We ran transition-state theory with Eckart tunneling on ωB97M-V//ωB97X-D3(BJ) on the gas-phase abstraction Rh(EtCp)(chd) + Br → Rh(cyclo[CH2CHCHCHCHCH])(EtCp) + HBr (chd: 1,3-cyclohexadiene) (remark: not checked against measurements; overstated, as the saddle lies below the reactants) and found that its common logarithm of the limiting high-pressure reaction probability per collision at 100 °C is -1.9, its common logarithm of the limiting high-pressure reaction probability per collision at 200 °C is -2.1, its common logarithm of the limiting high-pressure reaction probability per collision at 300 °C is -2.2 and its common logarithm of the limiting high-pressure reaction probability per collision at 400 °C is -2.3.
We ran RPBE on CuZn [Pm-3m, No. 221] (in shear on (110) along [1-11], other stresses relaxed) (remark: so low a stress is rough, and there may be a later peak) and found that its shear component of the Cauchy stress at an imposed shear strain of 1.4% is 0.13 GPa, its shear component of the Cauchy stress at an imposed shear strain of 2.4% is 0.27 GPa, its shear component of the Cauchy stress at an imposed shear strain of 3% is 0.34 GPa, its shear component of the Cauchy stress at an imposed shear strain of 3.5% is 0.40 GPa, its shear component of the Cauchy stress at an imposed shear strain of 4.4% is 0.41 GPa and its shear component of the Cauchy stress at an imposed shear strain of 4.8% is 0.39 GPa.
When a •N≡Si2Ga dangling bond with an added F, near the interface of Si$_{3}$N$_{4}$ on polar-face Al$_{0.25}$Ga$_{0.75}$N (1.3 Å into the amorphous Si3N4 from interface 1, the metal face, (0001), of Al0.25Ga0.75N against Si3N4) is calculated with DFT-HSE06 (remark: one site in one model; the site was built around H, so may be tight; a lower structure may be missing; the passivant also bonds to other atoms; not checked against measurements), the F binding energy, E$_{F}$ at the top of the Al$_{0.25}$Ga$_{0.75}$N valence band, reference interstitial F 4.7 Å into amorphous Si$_{3}$N$_{4}$, positive when bound is -0.61 eV.
When an In atom (bonded to 5 O; to 6 O without the defect; 3.68 Å from the defect) at interstitial H (charge -1; as H on metal; nearest metals In at 1.9 Å, In at 2.0 Å, In at 2.9 Å, In at 3.1 Å and In at 3.3 Å) in amorphous In-Zn-O with In:Zn = 5:1 is calculated with LAK on r2SCAN geometries (remark: such values missed their lab check, which had only other elements; a learned potential made the glass; usually not the lowest form at this charge; includes a lasting rearrangement of the glass), the C_Q (e²qQ/h) of ¹¹⁵In is 347 MHz.
We ran LAK on r2SCAN geometries on a Ga atom (bonded to 4 O; 3.51 Å from the defect) at interstitial H (charge +1; as a hydroxyl; nearest metals In at 2.5 Å, In at 2.6 Å, In at 2.8 Å, In at 2.9 Å and Ga at 3.1 Å) in amorphous In-Ga-Zn oxide (In:Ga:Zn = 2:3:1) (remark: such values missed their lab check; a learned potential made the glass) and found that its ⁷¹Ga NMR quadrupolar coupling parameter C_Q is 11.7 MHz.
We ran r2SCAN ΔSCF on r2SCAN+rVV10 geometries on an O atom (bonded to C and Ti, and to Ru of the surface; one of 3 alike) of intact adsorbed Ti(OiPr)4 on clean Ru(0001) surface (coverage 0.63 per nm²) (remark: its lab check passed, but had no case like this) and found that its O 1s binding energy (referenced to the Fermi level, calibrated to one measured line) is 531.63 eV.
We ran DFT-HSE06 on F_i in a-In-Ga-Zn-O (In:Ga:Zn = 1:2:1) (mean over 4 sites with 2 Ga around the defect's anion) (remark: a learned potential made the glass; not checked against measurements; a lower hop is often missed; one hop doesn't show how mobile it is) and found that its lowest single-jump migration energy of F (charge -1) is 1.15 eV.
We ran HISS on O_i in a-In-Ga-Zn-O (In:Ga:Zn = 2:1:3) (at a site where it rests at charge 0 as a peroxide ion, with O bonded to Zn at 1.98 Å, Zn at 2.06 Å, Zn at 2.07 Å, and O bonded to Zn at 1.92 Å, In at 2.20 Å, Fermi level at the conduction band minimum, against ½O2) (remark: a learned potential made the glass; not checked against measurements, and a related check on crystals missed; a single hole may be bound too weakly; one site in one model) and found that its ΔE$_{f}$ (charge -1) is -0.21 eV.
We ran rev-vdW-DF2 on an ordered monolayer of the alcohol C12H26O (R-OH → RO* + H*, R = dodecyl, H* on a surface anion) on adsorbate-free AlN(10-10) (4.32 molecules per nm², 2 per cell) (remark: this kind of calculation missed its lab check; such tilts were far too large) and found that its mean tilt angle θ of the tails relative to the surface normal is 43 degrees.
We ran HISS on Au on Ga's site in beta-Ga2O3 [C2/m] (on the Ga site with 6 O neighbours at a mean 2.00 Å, net spin 1 μB at charge +1 and 0 μB at charge 0) (remark: such barriers missed their lab check, and real ones can be far lower) and found that its Marcus barrier for conduction-band electron capture by the +1 charge state is 0.56 eV.
We ran r2SCAN-D4//ωB97X-D3(BJ) on the gas-phase abstraction Ru(CH2CHCH2)2(cod) + OH → Ru(cyclo[CH2CH2CHCHCH2CHCHCH])(CH2CHCH2)2 + H2O (cod: 1,5-cyclooctadiene) (remark: the same calculation in ωB97M-V missed its lab check on activation energies) and found that its enthalpy of activation at 298 K (doublet pathway, from separated reactants) is -33.5 kJ mol⁻¹.
We ran harmonic transition-state theory on r2SCAN+rVV10//rev-vdW-DF2 on the dissociation of adsorbed C$_{2}$H$_{5}$ into adsorbed C$_{2}$H$_{4}$ and H on Si/Ti-terminated C54 TiSi$_{2}$(131) (a < b < c setting) (remark: the same calculation in rev-vdW-DF2 missed its lab check on barriers) and found that its lg(k$_{fwd}$/s⁻¹) at 200 °C is 6.7, its lg(k$_{fwd}$/s⁻¹) at 300 °C is 7.9, its lg(k$_{fwd}$/s⁻¹) at 400 °C is 8.8 and its log₁₀(k_−1/s⁻¹), reverse step, per site with θ = 1 for each reacting adsorbate, T = 300 °C is 9.0.